Simulation summary

1. wurtzite gallium nitride, Ca–Cd defect pair (Ca<sub>Ga</sub>–Cd<sub>Ga</sub>), charge -1, spin 1/2, about Cs symmetry, nucleus: N with 4 Ga at 1.93 to 1.96 Å, 2.91 Å from the atom with the most spin, mean of 2 alike: PBEsol on HSE06 geometries isotropic ¹⁴N hyperfine coupling a 1.47 MHz, axial ¹⁴N hyperfine coupling b (A∥ = a + 2b) 2.29 MHz, quadrupole coupling eQVzz/h of ¹⁴N 0.32 MHz, net spin on the atom (in its Voronoi cell) 0.042 electrons
2. the aqueous cleavage of the Si-O bond of Si(OH)F2-OSiH3 (a cluster model of SiO2) by water, 6 further explicit waters, in pure water, associative path: r2SCAN-D4/SMD//B3LYP-D4 (remark: this method missed its lab check) Gibbs energy of the reactant complex relative to the separated reactants (25 °C) 10.1 kJ/mol, Gibbs energy of the first transition state relative to the separated reactants (Si-O forms, 25 °C) 24.2 kJ/mol, Gibbs energy of the first intermediate relative to the separated reactants (adduct, 25 °C) 13.7 kJ/mol, Gibbs energy of the second transition state relative to the separated reactants (H transfer, 25 °C) 7.9 kJ/mol, Gibbs energy of the second intermediate relative to the separated reactants (adduct, 25 °C) 4.1 kJ/mol, Gibbs energy of the third transition state relative to the separated reactants (Si-O breaks and H transfer, 25 °C) 27.2 kJ/mol
3. a-In–Ga–Zn–O with cation ratio In:Ga:Zn = 1:1:2, O atom (bonded to 1 Ga and 3 Zn at 1.85 to 2.15 Å), non-defective cell, melt-quench realization 8: HSE06 on r2SCAN geometries (remark: such values missed their lab check; a learned potential made the glass) quadrupole coupling C_Q of ¹⁷O 2.77 MHz
4. hafnium carbide (HfC) [Fm-3m, cubic], stretched along [111], otherwise unconstrained: r²SCAN (remark: past the first instability in r2SCAN) transverse strain (along [1-10], at 17.5% tensile strain) -2.3 %, transverse strain (along [1-10], at 20% tensile strain) -2.6 %, transverse strain (along [1-10], at 22.5% tensile strain) -2.9 %, transverse strain (along [1-10], at 25% tensile strain) -3.2 %, transverse strain (along [1-10], at 27.5% tensile strain) -3.4 %, transverse strain (along [1-10], at 30% tensile strain) -3.7 %
5. antipolar orthorhombic (Pbca) HfO2 with Y on 6.25% of the cation sites and compensating vacancies on 1.56% of the O sites, clamped to the polar phase's (001) plane at 0% biaxial strain, in its own lowest orientation, one quasi-random Hf30Y2O63 cell: r2SCAN+rVV10 effective coordination number of Y 6.9, mean bond length of Y 2.286 Å, effective coordination number of Hf 6.7, mean bond length of Hf 2.129 Å, effective coordination number of O 3.4, mean bond length of O 2.134 Å
6. amorphous GaZnO_x (Ga/Zn = 5/1), O atom (neighbours Ga at 1.88 Å (which has 5 O), Ga at 2.01 Å (5 O), Zn at 2.02 Å (4 O), Zn at 2.30 Å (4 O)), no defects, quench #5, broadening = 1 eV, energy calibrated to expt. ZnO peak: LAK with a full core hole on r2SCAN geometries (remark: not checked against measurements; a learned potential made the glass) peak cross-section of the O K-edge absorption (1st of 3 peaks) 1.04 Mb, peak cross-section of the O K-edge absorption (2nd of 3 peaks) 0.93 Mb, peak cross-section of the O K-edge absorption (3rd of 3 peaks) 0.57 Mb
7. the reaction TiCpCl3* → TiCl3* + (Cp)* on Si-terminated C54-TiSi2(111) precovered with 17.6 Ti per nm², 1.36 nm² cell: r2SCAN+rVV10//rev-vdW-DF2 (remark: the same calculation in rev-vdW-DF2 missed its lab check on clean surfaces' barriers; may include the slab's own magnetism; DFT didn't follow the whole path; it binds differently on the clean surface) energy of the transition state less that on the clean surface, both relative to the gas -4.43 eV
8. isolated Pt atom adsorbed at the B-type ledge of Hf(0001) (triangular microfacet geometry): transition-state theory on RPBE with PBEsol's prefactor (remark: the same calculation in r2SCAN+rVV10 missed its lab check on barriers; the program warned about an electronic state) rate per path of hopping along the step's foot (25 °C) 3.4e+08 s⁻¹, rate per path of hopping along the step's foot (100 °C) 1.8e+09 s⁻¹, rate per path of hopping along the step's foot (250 °C) 1.2e+10 s⁻¹, rate per path of hopping along the step's foot (400 °C) 3.3e+10 s⁻¹
9. gaseous SiH3(CH2SiMe3), name: (trimethylsilylmethyl)silane: G0W0@ωB97X-D3(BJ)//ωB97X-D3(BJ) (remark: not checked against measurements) binding energy of occupied level 12 (counted from the highest, with levels of like energy grouped) 22.0 eV, binding energy of occupied level 13 (counted from the highest, with levels of like energy grouped) 23.2 eV
10. SiO2 on 4H-SiC(1-100), C atom (bonded to 1 C at 1.51 Å and 3 Si at 1.94 to 1.98 Å; bonded to the added C; 1.1 Å into the 4H-SiC from the interface) at interstitial C (charge +1; spin moment 1 μB; 0.9 Å into the 4H-SiC from the interface) in a stack: HSE06 ΔSCF (remark: atoms' shifts narrowly missed their lab check; one small model of the interface; the mean of any spin-split line; includes a wider rearrangement of the stack; atoms move off their sites) core-level C 1s binding-energy shift (relative to the same atom without the defect) 1.60 eV
11. a-In–Ga–Zn–O with cation ratio In:Ga:Zn = 2:3:1, Ga atom (bonded to 4 O at 1.84 to 1.91 Å), non-defective cell, melt-quench realization 8: r²SCAN (remark: such values missed their lab check; a learned potential made the glass) quadrupole coupling C_Q of ⁷¹Ga 11.5 MHz, field-gradient asymmetry η 0.84
12. wurtzite aluminum nitride [P6<sub>3</sub>mc, hexagonal], Ta substitutional on Al (Ta<sub>Al</sub>), charge +1, spin 1/2, about Cs symmetry, nucleus: Al with 4 N at 1.86 to 1.90 Å, 3.2 Å from the atom with the most spin, mean of 2 alike: r2SCAN on HSE06 geometries net spin on the atom (in its Voronoi cell) 0.008 electrons
13. amorphous InZnO_x (In/Zn = 1/3), In atom (bonded to 5 O; 3.27 Å from the defect) at an O vacancy (charge 0; the missing O was bonded to 1 In and 3 Zn; nearest metals In at 1.7 Å, Zn at 1.8 Å, Zn at 2.1 Å, Zn at 2.5 Å and In at 3.3 Å): LAK on r2SCAN geometries (remark: such values missed their lab check, which had only other elements; a learned potential made the glass; it may ionize in a larger cell) quadrupole coupling C_Q of ¹¹⁵In 290 MHz
14. zinc blende gallium phosphide, Mg–vacancy defect pair (Mg<sub>Ga</sub>–V<sub>Ga</sub>), lowest-energy configuration for each charge state: DD-r2SCAN (remark: the pair may not be bound; not checked against measurements) lowest principal value of the elastic dipole (positive if it expands the crystal) (charge -4, Fermi level at the valence band top) -2.3 eV, middle principal value of the elastic dipole (positive if it expands the crystal) (charge -4, Fermi level at the valence band top) -1.3 eV, highest principal value of the elastic dipole (positive if it expands the crystal) (charge -4, Fermi level at the valence band top) -0.6 eV
15. oxidation in aqueous solution of the Si-Si bond in SiHF-Si on an edge of a ten-silicon-atom cage capped with H, mimicking a (100) face, by CH3C(O)OOH together with HF, 3 extra explicit H2O, preassociated etchant at 1 mol/L, multistep oxidation: r2SCAN-D4/SMD//B3LYP-D4 (remark: this method missed its lab check) Gibbs energy of the reactant complex relative to the separated reactants (25 °C) 20.9 kJ/mol, Gibbs energy of the intermediate relative to the separated reactants (adduct, 25 °C) 40.9 kJ/mol, Gibbs energy of the second transition state relative to the separated reactants (Si-O forms, Si-Si breaks, O-O breaks and H transfer, 25 °C) 34.8 kJ/mol, Gibbs energy of the product complex relative to the separated reactants (25 °C) -470.8 kJ/mol
16. the aqueous cleavage of the Zr-N bond of ZrF3-NHZr(OH)3 (a cluster model of the oxidised surface of a nitride of Zr) by water, 3 further explicit waters, in pure water, hydrolysis: r2SCAN-D4/SMD//B3LYP-D4 (remark: this method missed its lab check; includes the metal's uptake of water; the metal may hold too few waters; forms with a further bridge, which can be much lower, were left out) Gibbs energy of the transition state relative to the separated reactants (Zr-N breaks, 25 °C) -115.1 kJ/mol